Relaxed structures from a DFT study of CdTe (F-43m); in compression along [111]

They can include metastable forms, forms that only their symmetry keeps from distorting, and reference structures, such as a clean host or a free molecule. Many lattices were held, and may come from another functional.

The crystal (CdTe), relaxed in r2SCAN with its compressive strain held at 0.8% and its other strains free:
{"group": "R3m", "cell": {"a": 4.645, "c": 11.26}, "sites": [["Cd", "3a", 0, 0, 0.9993], ["Te", "3a", 0, 0, 0.2507]]}

The crystal (CdTe), relaxed in r2SCAN with its compressive strain held at 2% and its other strains free:
{"group": "R3m", "cell": {"a": 4.661, "c": 11.124}, "sites": [["Cd", "3a", 0, 0, 0.9982], ["Te", "3a", 0, 0, 0.2518]]}

The crystal (CdTe), relaxed in r2SCAN with its compressive strain held at 4% and its other strains free:
{"group": "R3m", "cell": {"a": 4.689, "c": 10.897}, "sites": [["Cd", "3a", 0, 0, 0.9962], ["Te", "3a", 0, 0, 0.2538]]}

The crystal (CdTe), relaxed in r2SCAN with its compressive strain held at 6% and its other strains free:
{"group": "R3m", "cell": {"a": 4.718, "c": 10.67}, "sites": [["Cd", "3a", 0, 0, 0.9939], ["Te", "3a", 0, 0, 0.2561]]}

The crystal (CdTe), relaxed in r2SCAN with its compressive strain held at 8% and its other strains free:
{"group": "R3m", "cell": {"a": 4.747, "c": 10.443}, "sites": [["Cd", "3a", 0, 0, 0.9915], ["Te", "3a", 0, 0, 0.2585]]}

The crystal (CdTe), relaxed in r2SCAN with its compressive strain held at 10% and its other strains free:
{"group": "R3m", "cell": {"a": 4.776, "c": 10.216}, "sites": [["Cd", "3a", 0, 0, 0.9888], ["Te", "3a", 0, 0, 0.2612]]}

The crystal (CdTe), relaxed in r2SCAN with its compressive strain held at 12% and its other strains free:
{"group": "R3m", "cell": {"a": 4.805, "c": 9.989}, "sites": [["Cd", "3a", 0, 0, 0.9858], ["Te", "3a", 0, 0, 0.2642]]}

The crystal (CdTe), relaxed in r2SCAN with its compressive strain held at 14% and its other strains free:
{"group": "R3m", "cell": {"a": 4.833, "c": 9.762}, "sites": [["Cd", "3a", 0, 0, 0.9827], ["Te", "3a", 0, 0, 0.2673]]}

The crystal (CdTe), relaxed in r2SCAN with its compressive strain held at 16% and its other strains free:
{"group": "R3m", "cell": {"a": 4.861, "c": 9.535}, "sites": [["Cd", "3a", 0, 0, 0.9792], ["Te", "3a", 0, 0, 0.2708]]}

The crystal (CdTe), relaxed in r2SCAN with its compressive strain held at 18% and its other strains free:
{"group": "R3m", "cell": {"a": 4.888, "c": 9.308}, "sites": [["Cd", "3a", 0, 0, 0.9755], ["Te", "3a", 0, 0, 0.2745]]}

The crystal (CdTe), relaxed in r2SCAN with its compressive strain held at 20% and its other strains free:
{"group": "R3m", "cell": {"a": 4.915, "c": 9.081}, "sites": [["Cd", "3a", 0, 0, 0.9715], ["Te", "3a", 0, 0, 0.2785]]}

The crystal (CdTe), relaxed in r2SCAN with its compressive strain held at 22% and its other strains free:
{"group": "R3m", "cell": {"a": 4.94, "c": 8.854}, "sites": [["Cd", "3a", 0, 0, 0.9671], ["Te", "3a", 0, 0, 0.2829]]}

The crystal (CdTe), relaxed in r2SCAN with its compressive strain held at 24% and its other strains free:
{"group": "R3m", "cell": {"a": 4.965, "c": 8.627}, "sites": [["Cd", "3a", 0, 0, 0.9624], ["Te", "3a", 0, 0, 0.2876]]}

The crystal (CdTe), relaxed in r2SCAN with its compressive strain held at 26% and its other strains free:
{"group": "R3m", "cell": {"a": 4.99, "c": 8.4}, "sites": [["Cd", "3a", 0, 0, 0.9572], ["Te", "3a", 0, 0, 0.2928]]}

The crystal (CdTe), relaxed in r2SCAN with its compressive strain held at 28% and its other strains free:
{"group": "R3m", "cell": {"a": 5.014, "c": 8.173}, "sites": [["Cd", "3a", 0, 0, 0.9516], ["Te", "3a", 0, 0, 0.2984]]}

The crystal (CdTe), relaxed in r2SCAN with its compressive strain held at 30% and its other strains free:
{"group": "R3m", "cell": {"a": 5.039, "c": 7.946}, "sites": [["Cd", "3a", 0, 0, 0.9453], ["Te", "3a", 0, 0, 0.3047]]}

The crystal (CdTe), relaxed in PBEsol with its compressive strain held at 0.8% and its other strains free:
{"group": "R3m", "cell": {"a": 4.599, "c": 11.149}, "sites": [["Cd", "3a", 0, 0, 0.9993], ["Te", "3a", 0, 0, 0.2507]]}

The crystal (CdTe), relaxed in PBEsol with its compressive strain held at 2% and its other strains free:
{"group": "R3m", "cell": {"a": 4.615, "c": 11.014}, "sites": [["Cd", "3a", 0, 0, 0.9982], ["Te", "3a", 0, 0, 0.2518]]}

The crystal (CdTe), relaxed in PBEsol with its compressive strain held at 4% and its other strains free:
{"group": "R3m", "cell": {"a": 4.644, "c": 10.79}, "sites": [["Cd", "3a", 0, 0, 0.9961], ["Te", "3a", 0, 0, 0.2539]]}

The crystal (CdTe), relaxed in PBEsol with its compressive strain held at 6% and its other strains free:
{"group": "R3m", "cell": {"a": 4.673, "c": 10.565}, "sites": [["Cd", "3a", 0, 0, 0.9938], ["Te", "3a", 0, 0, 0.2562]]}

The crystal (CdTe), relaxed in PBEsol with its compressive strain held at 8% and its other strains free:
{"group": "R3m", "cell": {"a": 4.702, "c": 10.34}, "sites": [["Cd", "3a", 0, 0, 0.9913], ["Te", "3a", 0, 0, 0.2587]]}

The crystal (CdTe), relaxed in PBEsol with its compressive strain held at 10% and its other strains free:
{"group": "R3m", "cell": {"a": 4.73, "c": 10.115}, "sites": [["Cd", "3a", 0, 0, 0.9886], ["Te", "3a", 0, 0, 0.2614]]}

The crystal (CdTe), relaxed in PBEsol with its compressive strain held at 12% and its other strains free:
{"group": "R3m", "cell": {"a": 4.759, "c": 9.89}, "sites": [["Cd", "3a", 0, 0, 0.9856], ["Te", "3a", 0, 0, 0.2644]]}

The crystal (CdTe), relaxed in PBEsol with its compressive strain held at 14% and its other strains free:
{"group": "R3m", "cell": {"a": 4.786, "c": 9.666}, "sites": [["Cd", "3a", 0, 0, 0.9824], ["Te", "3a", 0, 0, 0.2676]]}

The crystal (CdTe), relaxed in PBEsol with its compressive strain held at 16% and its other strains free:
{"group": "R3m", "cell": {"a": 4.814, "c": 9.441}, "sites": [["Cd", "3a", 0, 0, 0.9788], ["Te", "3a", 0, 0, 0.2712]]}

The crystal (CdTe), relaxed in PBEsol with its compressive strain held at 18% and its other strains free:
{"group": "R3m", "cell": {"a": 4.839, "c": 9.216}, "sites": [["Cd", "3a", 0, 0, 0.975], ["Te", "3a", 0, 0, 0.275]]}

The crystal (CdTe), relaxed in PBEsol with its compressive strain held at 20% and its other strains free:
{"group": "R3m", "cell": {"a": 4.865, "c": 8.991}, "sites": [["Cd", "3a", 0, 0, 0.9707], ["Te", "3a", 0, 0, 0.2793]]}

The crystal (CdTe), relaxed in PBEsol with its compressive strain held at 22% and its other strains free:
{"group": "R3m", "cell": {"a": 4.887, "c": 8.767}, "sites": [["Cd", "3a", 0, 0, 0.966], ["Te", "3a", 0, 0, 0.284]]}

The crystal (CdTe), relaxed in PBEsol with its compressive strain held at 24% and its other strains free:
{"group": "R3m", "cell": {"a": 4.91, "c": 8.542}, "sites": [["Cd", "3a", 0, 0, 0.9608], ["Te", "3a", 0, 0, 0.2892]]}

The crystal (CdTe), relaxed in PBEsol with its compressive strain held at 23% and its other strains free:
{"group": "R3m", "cell": {"a": 4.898, "c": 8.654}, "sites": [["Cd", "3a", 0, 0, 0.9634], ["Te", "3a", 0, 0, 0.2866]]}

The crystal (CdTe), relaxed in PBEsol with its compressive strain held at 28% and its other strains free:
{"group": "R3m", "cell": {"a": 4.941, "c": 8.092}, "sites": [["Cd", "3a", 0, 0, 0.9473], ["Te", "3a", 0, 0, 0.3027]]}

The crystal (CdTe), relaxed in PBEsol with its compressive strain held at 26% and its other strains free:
{"group": "R3m", "cell": {"a": 4.926, "c": 8.317}, "sites": [["Cd", "3a", 0, 0, 0.9544], ["Te", "3a", 0, 0, 0.2956]]}

The crystal (CdTe), relaxed in PBEsol with its compressive strain held at 24.95% and its other strains free:
{"group": "R3m", "cell": {"a": 4.916, "c": 8.435}, "sites": [["Cd", "3a", 0, 0, 0.9578], ["Te", "3a", 0, 0, 0.2922]]}

The crystal (CdTe), relaxed in PBEsol with its compressive strain held at 24.47% and its other strains free:
{"group": "R3m", "cell": {"a": 4.912, "c": 8.489}, "sites": [["Cd", "3a", 0, 0, 0.9592], ["Te", "3a", 0, 0, 0.2908]]}

The crystal (CdTe), relaxed in RPBE with its compressive strain held at 0.8% and its other strains free:
{"group": "R3m", "cell": {"a": 4.76, "c": 11.541}, "sites": [["Cd", "3a", 0, 0, 0.9994], ["Te", "3a", 0, 0, 0.2506]]}

The crystal (CdTe), relaxed in RPBE with its compressive strain held at 2% and its other strains free:
{"group": "R3m", "cell": {"a": 4.774, "c": 11.401}, "sites": [["Cd", "3a", 0, 0, 0.9985], ["Te", "3a", 0, 0, 0.2515]]}

The crystal (CdTe), relaxed in RPBE with its compressive strain held at 4% and its other strains free:
{"group": "R3m", "cell": {"a": 4.801, "c": 11.168}, "sites": [["Cd", "3a", 0, 0, 0.9967], ["Te", "3a", 0, 0, 0.2533]]}

The crystal (CdTe), relaxed in RPBE with its compressive strain held at 6% and its other strains free:
{"group": "R3m", "cell": {"a": 4.829, "c": 10.936}, "sites": [["Cd", "3a", 0, 0, 0.9947], ["Te", "3a", 0, 0, 0.2553]]}

The crystal (CdTe), relaxed in RPBE with its compressive strain held at 8% and its other strains free:
{"group": "R3m", "cell": {"a": 4.858, "c": 10.703}, "sites": [["Cd", "3a", 0, 0, 0.9925], ["Te", "3a", 0, 0, 0.2575]]}

The crystal (CdTe), relaxed in RPBE with its compressive strain held at 10% and its other strains free:
{"group": "R3m", "cell": {"a": 4.887, "c": 10.47}, "sites": [["Cd", "3a", 0, 0, 0.99], ["Te", "3a", 0, 0, 0.26]]}

The crystal (CdTe), relaxed in RPBE with its compressive strain held at 12% and its other strains free:
{"group": "R3m", "cell": {"a": 4.916, "c": 10.238}, "sites": [["Cd", "3a", 0, 0, 0.9873], ["Te", "3a", 0, 0, 0.2627]]}

The crystal (CdTe), relaxed in RPBE with its compressive strain held at 14% and its other strains free:
{"group": "R3m", "cell": {"a": 4.945, "c": 10.005}, "sites": [["Cd", "3a", 0, 0, 0.9844], ["Te", "3a", 0, 0, 0.2656]]}

The crystal (CdTe), relaxed in RPBE with its compressive strain held at 16% and its other strains free:
{"group": "R3m", "cell": {"a": 4.974, "c": 9.772}, "sites": [["Cd", "3a", 0, 0, 0.9812], ["Te", "3a", 0, 0, 0.2688]]}

The crystal (CdTe), relaxed in RPBE with its compressive strain held at 18% and its other strains free:
{"group": "R3m", "cell": {"a": 5.003, "c": 9.54}, "sites": [["Cd", "3a", 0, 0, 0.9777], ["Te", "3a", 0, 0, 0.2723]]}

The crystal (CdTe), relaxed in RPBE with its compressive strain held at 20% and its other strains free:
{"group": "R3m", "cell": {"a": 5.031, "c": 9.307}, "sites": [["Cd", "3a", 0, 0, 0.9739], ["Te", "3a", 0, 0, 0.2761]]}

The crystal (CdTe), relaxed in RPBE with its compressive strain held at 22% and its other strains free:
{"group": "R3m", "cell": {"a": 5.058, "c": 9.074}, "sites": [["Cd", "3a", 0, 0, 0.9698], ["Te", "3a", 0, 0, 0.2802]]}

The crystal (CdTe), relaxed in RPBE with its compressive strain held at 24% and its other strains free:
{"group": "R3m", "cell": {"a": 5.084, "c": 8.842}, "sites": [["Cd", "3a", 0, 0, 0.9652], ["Te", "3a", 0, 0, 0.2848]]}

The crystal (CdTe), relaxed in RPBE with its compressive strain held at 26% and its other strains free:
{"group": "R3m", "cell": {"a": 5.109, "c": 8.609}, "sites": [["Cd", "3a", 0, 0, 0.9603], ["Te", "3a", 0, 0, 0.2897]]}

The crystal (CdTe), relaxed in RPBE with its compressive strain held at 28% and its other strains free:
{"group": "R3m", "cell": {"a": 5.133, "c": 8.376}, "sites": [["Cd", "3a", 0, 0, 0.9549], ["Te", "3a", 0, 0, 0.2951]]}

The crystal (CdTe), relaxed in RPBE with its compressive strain held at 30% and its other strains free:
{"group": "R3m", "cell": {"a": 5.157, "c": 8.144}, "sites": [["Cd", "3a", 0, 0, 0.9489], ["Te", "3a", 0, 0, 0.3011]]}
